## A15 V3Ge (Pm-3n), +5.4% [110]/[001] shear strain
LDA results
density of states within about 0.2 eV of the Fermi level: 1.446 states/eV per atom